Calculated properties

| Compound | Space group | Method | Remark | Result |
|---|---|---|---|---|
| Br1 F4 Na1 | I-4, no. 82 | PBEsol | without LO-TO splitting | highest Γ-point phonon frequency 526 cm⁻¹ |
| Ge4 Pb1 S2 Sn1 Te4 | Cm, no. 8 | GLLB-SC | - | calculated bandgap 0.99 eV |